Simulation summary

[r2SCAN+SOC + Boltzmann transport with a constant mean free path] LaRhSi (#198), r²SCAN geometry (remark: the same calculation in r2SCAN missed its lab check): apparent Hall density at T = 295 K based on the magnitude of the average R_H = 0.592 ×10²² cm⁻³, μ_H/λ at 295 K (mean free path λ in nm) = 2.76 cm2/V·s
[r2SCAN+SOC + Boltzmann transport with a constant mean free path] PPt5Zn (#123), r²SCAN geometry (remark: the same calculation in r2SCAN missed its lab check): apparent Hall density at T = 295 K based on the magnitude of the average R_H = 1.33 ×10²² cm⁻³, μ_H/λ at 295 K (mean free path λ in nm) = 2.88 cm2/V·s
[PBEsol + Boltzmann transport with a constant mean free path] Hf2Ni3Si4 (#64), at the r2SCAN equilibrium geometry, lattice constants ordered a < c < b (remark: the same calculation in r2SCAN missed its lab check; so anisotropic that a polycrystal's value can lie far from the mean): apparent Hall density at T = 295 K based on the magnitude of the average R_H = 2.54 ×10²² cm⁻³, μ_H/λ at 295 K (mean free path λ in nm) = 1.21 cm2/V·s
[PBEsol + Boltzmann transport with a constant mean free path] Li2N5Ta3 (#12), relaxed using the r2SCAN functional, b the shortest axis and a the longest (remark: the same calculation in r2SCAN missed its lab check; so anisotropic that a polycrystal's value can lie far from the mean): apparent Hall density at T = 295 K based on the magnitude of the average R_H = 1.95 ×10²² cm⁻³, μ_H/λ at 295 K (mean free path λ in nm) = 1.47 cm2/V·s
[LAK + Boltzmann transport with a constant mean free path] As2NbNi (#62), r2SCAN-relaxed structure, b < a < c (remark: the same calculation in r2SCAN missed its lab check): apparent Hall density at T = 295 K based on the magnitude of the average R_H = 2.52 ×10²² cm⁻³, μ_H/λ at 295 K (mean free path λ in nm) = 1.01 cm2/V·s
[PBEsol + Boltzmann transport with a constant mean free path] alpha-AsRh2, r²SCAN geometry (remark: the same calculation in r2SCAN missed its lab check): apparent Hall density at T = 295 K based on the magnitude of the average R_H = 2.26 ×10²² cm⁻³, μ_H/λ at 295 K (mean free path λ in nm) = 2.67 cm2/V·s
[LAK + Boltzmann transport with a constant mean free path] BaCd4Pt2 (#136), r²SCAN geometry (remark: the same calculation in r2SCAN missed its lab check): apparent Hall density at T = 295 K based on the magnitude of the average R_H = 8.69 ×10²² cm⁻³, μ_H/λ at 295 K (mean free path λ in nm) = 0.401 cm2/V·s
[HSE06 + Boltzmann transport with a constant mean free path] NiSi3Sr (#107), r²SCAN geometry (remark: the same calculation in r2SCAN missed its lab check): apparent Hall density at T = 295 K based on the magnitude of the average R_H = 7.08 ×10²² cm⁻³, μ_H/λ at 295 K (mean free path λ in nm) = 0.576 cm2/V·s